Calculated properties

Within r2SCAN meta-GGA, Sb2SiS6 (space group C2/c) is found to have a formation energy of -0.4 eV per atom.